Simulation summary

Calculations on chalcopyrite CuBSe2 (temperature: 300) with PBEsol yield a rise in the lattice thermal conductivity in PBEsol at 300 K with one isotope of each element of 4.3 %.